Computed values

Zr₃TiMoC₅ (space group Cm, No. 8), neutral carbon vacancy (V(C)) (site 5 of 5), 30-atom simulation cell, with respect to the elemental phases by r2SCAN meta-GGA → E_form -0.6 eV
CaPtP (space group P3̄m1, No. 164), neutral phosphorus vacancy (V(P)), 54-atom simulation cell, with respect to the elemental phases by HSE06 hybrid DFT (remark: doubtful: it includes the strain energy of another functional's geometry) → E_form 2.9 eV
Hf₄O (space group R3̄, No. 148), neutral oxygen vacancy (V(O)) (site 2 of 2), supercell size: 30 atoms, chemical potential limit: O-rich by SevenNet-0 (machine-learned potential) → E_form 5.5 eV
PdTa₂Te₆ (space group C2/m, No. 12), neutral tellurium vacancy (V(Te)) (site 1 of 3), 27-atom simulation cell, with respect to the elemental phases by SCAN+rVV10 (remark: doubtful: it includes the strain energy of another functional's geometry) → E_form 2.7 eV